First-principles data

We ran PET-MAD-S 1.6 (machine-learned potential) on cubic Rh6Sc2B [Fm-3m] and found that its ΔEf is -0.82 eV atom⁻¹.

We ran r²SCAN+rVV10 on trigonal Pb2SiGe3 [P3m1] and found that its ΔEf is 0.28 eV atom⁻¹.

When monoclinic TiZrNb2S4Se4 [C2/m] is calculated with rVV10, the ΔEf is -1.14 eV atom⁻¹.

When triclinic SrAs2Se2S2 [P1] is calculated with PET-OMAD-S (machine-learned potential), the ΔEf is -0.65 eV atom⁻¹.